Simulation summary

With GGA-PBEsol, we obtain for Ge5V2Zr4 (Ibam) a DOS near EF (about ±0.4 eV) of 0.563 states/eV per atom.
With DD-r2SCANH, we obtain for BaCl3Rb (R-3) a calculated lowest direct band-gap energy E_dir of 8.678 eV.
Calculations on MgSe7TeZn7 (P3m1) with PET-OMAD-S (machine-learned potential) yield a formation energy per atom of -0.69 eV atom⁻¹.
With GGA-PBEsol, we obtain for Mg2TaN3 (C2/c) (remark: without LO-TO splitting) a maximum zone-center phonon frequency (no LO-TO splitting) of 800 1/cm.
Calculations on Ba5Ga5Sn (P-6m2) (+1.2% biaxial strain in the (0001) plane) with rev-vdW-DF2 yield a DOS near EF (about ±0.4 eV) of 0.439 states/eV per atom.
Calculations on LuMg2O6Sb (R3) (with the lattice vectors of Mg2ScSbO6) with r²SCAN yield an average nearest-neighbor distance ⟨dNN⟩ of 1.993 Å and a Lu-site bond length averaged over the 6 nearest neighbours of 2.202 Å.
With MS2, we obtain for Hf3NbO8 (P-4m2) (under biaxial strain of -2.25% in the (001) plane, other dimensions fixed) a strain-induced change in total energy of 24.86 meV/atom and a ⟨σ∥⟩ (tension positive) of -16.25 GPa.
With HSE, we obtain for BrClHg4P2 (I-4) a calculated lowest direct band-gap energy E_dir of 1.596 eV.